Calculated properties

crystal & symmetry & case & method & remark & result & experiment \\
\hline
diamond cubic silicon & - & substitutional cadmium impurity (Cd(Si)), net spin 2 μB at charge 0 and 1 μB at charge -1 & HISS & the spin is unsure; this method missed its lab check & charge-state transition level (0/−) referenced to the VBM 0.62 eV; charge-state transition level (0/−) under the CBM 0.79 eV & Si (Fd-3m): defect level above the valence band = 0.55 eV (for Cd, acceptor), defect level below the conduction band = 0.45 eV (for Cd, acceptor) \\
adsorbate-free Ir(111) & - & band of the bend of CH bonded to two C and Co (the 5th highest in wavenumber of 6 such; 2 modes per cell) at the reacting site after the step CoCp(CO)2 → Co(C5H5)(CO)* + CO*, 1.0 nm² cell & rev-vdW-DF2 & not checked against measurements; the product may have lower forms & IR intensity per cell from the dynamic dipole normal to the surface 1.9 km/mol & - \\
Ta₄N₅ & I4/m & platinum at an interstitial site (Ptᵢ) & DFT (r2SCAN) & not checked against measurements & E_sol(Pt) vs. bulk Pt 4.63 eV & - \\
ordered Hf₀.₅Zr₀.₅O₂ & Pc & carbon-for-oxygen substitution adjacent to hydrogen at an interstitial site (C(O)–Hᵢ), on the O site with 2 Hf + 1 Zr neighbours at a mean 2.11 Å, net spin 1 μB at charge 0 and 0 μB at charge -1, in a metastable form at charge -1 & HISS & one charge is never the lowest (negative U); such barriers missed their lab check, and real ones can be far lower & classical electron capture barrier at charge 0 from the configuration coordinate diagram 0.93 eV; ΔE_b for e⁻ capture (Marcus), initial charge state 0 0.70 eV & - \\
Mo substituting for Si at the coincidence interface of Si-terminated CoSi2(111) with two sheets of graphene & - & substituting for Si 4.6 Å from the interface plane, one solute atom per 1.10 nm², matched at 3:7 surface cells, rotated by 10.9°, graphene strained by 0.1% and 0.1% & r2SCAN+rVV10 & not checked against measurements; an idealized interface, with no sites tried inside the graphene & segregation energy E_seg (zero: solute substituting in bulk CoSi₂, negative: bound) -0.25 eV & - \\
surface reaction Ti(CH₃)Cl₃* + H* → Ti(CH₃)Cl₂* + HCl* on the Al-terminated Al₃Ti(110) surface & - & - & rev-vdW-DF2 & this method puts whole depositions too far uphill & ΔE of reaction with adsorbates at infinite separation 1.72 eV & - \\
ligand redistribution IrHF₅(g) + BH₃(g) → IrH₂F₄(g) + BH₂F(g) & - & - & CCSD(T)//ωB97X-D3(BJ) & not checked against measurements; a species has a lower, rearranged form; strong spin-orbit coupling is left out & Δ_rH(298 K) -310.1 kJ/mol & - \\
outward diffusion of F at the Si-terminated hexagonal MoSi₂(101̄1) surface & - & the most weakly bound atom of an adsorbed layer of 9.8 F atoms/nm² (7 per cell), with the others left on the surface, from its most stable site up to 2.15 Å deep to that on the surface & RPBE on rescaled rev-vdW-DF2 geometries & not checked against measurements; a whole plane shifted sideways, so it may depend on the slab's size; the saddle leads to a state with another adatom moved; not the effective barrier, as the route passes a lower minimum that would trap the atom & energy of the saddle point relative to the starting site, without zero-point energy 0.09 eV & - \\
SiO₂ on (11̄00)-oriented SiC (4H polytype) & - & Si atom (bonded to 3 O at 1.62 to 1.67 Å and 1 Si at 2.48 Å; 1.4 Å from the defect's centre; 4.4 Å into the amorphous SiO2 from the interface) at an O vacancy (charge 0; 5.4 Å into the amorphous SiO2 from the interface) in a stack & HSE06 ΔSCF & atoms' shifts narrowly missed their lab check; one small model of the interface; the frozen core made Si's shifts 12% too large in test molecules; includes this model's interface dipole & Si 2p CLS vs. the mean BE inside defect-free 4H-SiC 1.90 eV & - \\
HfSSe (S-Hf-Se from the bottom) on ZrS₂ bilayer in AbC BcA stacking & - & sites lettered from the bottom, anions in capitals, strained to a common lattice & rev-vdW-DF2 & not checked against measurements; sensitive to the choice of valence shells & energy difference ΔE from the AbC AbC configuration 27.65 meV per unit cell; interlayer gap Δz between the interfacial atomic planes 3.079 Å & - \\
substitutional Mg on one Sc site 2.6 Å below the Sc-terminated ScSi(010) surface & - & axes c < a < b & rev-vdW-DF2 & run without spin, though it may be magnetic & height of Mg relative to the top atomic plane of the clean surface -2.75 Å; Mg off-centering distance 0.12 Å; shortest d(Mg–Si) 2.71 Å; shortest d(Mg–Sc) 3.25 Å; Mg Bader charge 1.50 e; maximum displacement of the host atoms 0.07 Å & - \\
a-Ga₂O₃ & - & one Ar atom, at one cell's bottleneck, centred 2.05 Å from the nearest atom of the undisturbed glass, closest contact Ar to Ga 2.48 Å & PBE0-D3(BJ) on r2SCAN+rVV10 geometries & not checked against measurements; a learned potential made the glass; bonds of the glass change; one of the path's saddles is unconfirmed, so the barrier may be too low; a lower path may be missing & permeation activation energy E_P (maximum along the most favorable pathway through the glass, measured from the free gas) 4.18 eV; diffusion activation energy E_D (maximum along the most favourable pathway through the glass, measured from the most stable site) 3.35 eV & - \\
a Si dangling bond (backed by three O) near the interface of SiO2 on Si0.75Ge0.25(110) strained to Si & - & 4.3 Å into the amorphous SiO2 from interface 2, total charge 0, reaction: Si-F + H2O → Si-OH + HF & DFT (r2SCAN) & one path at one site in one model; not checked against measurements & activation energy of the forward reaction 1.29 eV; reverse reaction barrier 0.74 eV; reaction energy 0.55 eV & - \\
fluorinated wurtzite ZnO(10-10), with 11.9 F per nm² & - & Cl atom (in Cl2HSi; bonded to Si; Cl-Si 2.03 Å) of reacted SiHCl3 (split into Cl2HSi (on O) and Cl (on Zn)), coverage 0.75 per nm² & r2SCAN ΔSCF on r2SCAN+rVV10 geometries & its lab check passed, but had no case like this; the surface is metastable, as it has a lower form; other products may be lower & E_B(Cl 2p3/2) (adsorbate-free surface E_vac = 0, calibrated to one experimental line) 206.70 eV & - \\
amorphous In-Ga-Zn oxide (In:Ga:Zn = 10:1:1) & - & In atom (with a share of the trapped electrons; neighbours O at 2.14, 2.14, 2.17 and 2.20 Å; nearest metal Ga at 2.76 Å; 1.41 Å from the defect) at an O vacancy (charge 0; the missing O was bonded to 2 In, 1 Ga and 1 Zn; nearest metals In at 1.4 Å, Ga at 1.7 Å, In at 2.5 Å, Zn at 2.6 Å and In at 3.5 Å) & LAK on r2SCAN geometries & such values missed their lab check, which had only other elements; a learned potential made the glass; the sign means little, as η is near 1 & QCC C_Q for In-115 -60 MHz; η (EFG) 0.94 & - \\
non-crystalline In–Ga–Zn oxide with [In]:[Ga]:[Zn] = 3:1:1 & - & O atom (bonded to 1 In and 2 Ga at 1.85 to 2.04 Å), defect-free, quenched sample 6 & DFT (r2SCAN) & such values missed their lab check; a learned potential made the glass & ¹⁷O quadrupolar coupling constant C_Q 5.00 MHz; η (EFG) 0.29 & - \\